Calculated properties

formula & space group & functional & remark & result \\
\hline
Al2CS & I-42d & PBEsol+D3 & without LO-TO splitting & highest optical phonon frequency at Γ 790 1/cm \\
LiCd2AlTe4 & I-42m, No. 121 & PBEsol & - & cell volume per atom 32 A^3/atom \\
Co6PdNi & Pmm2, No. 25 & PBEsol+SOC & - & mean density of states in a window of roughly ±0.2 eV centred on EF 0.966 states/eV per atom; largest atomic spin magnetic moment 1.675 μB; maximum absolute local orbital moment 0.074 μB \\
C7H8N4O & P21 & rVV10 & - & B0 14 GPa \\